First-principles data

Task: estimate the LDA result for the (110) facet of zinc-blende niobium mononitride (space group F-43m) (11.8 Å film) (remark: doubtful: it includes the strain energy of another functional's geometry).
Answer: surface energy 1.2 J/m2

Task: estimate the r²SCAN result for the (001) facet of iridium palladium nickel germanide IrPd2NiGe2 (space group P-4m2) (19.1 Å film) (remark: doubtful: it includes the strain energy of another functional's geometry).
Answer: surface energy 1.4 J/m2